formula & system & functional & remark & energy of the 0/-1 transition level relative to the valence-band edge of In0.5Ga0.5As [eV] \\
\hline
interstitial H near the interface of Al2O3 on As-terminated In0.5Ga0.5As(001) & 1.6 Å into the In0.5Ga0.5As from interface 2, the lower As-terminated (001) face of In0.5Ga0.5As against Al2O3, bonded to 1 As at charge +1, bonded to 1 As at charge -1 & HISS & one site in one model; a metastable level in HSE06; not converged with the cell's size; the same calculation in HSE06 missed its lab check & 0.64 \\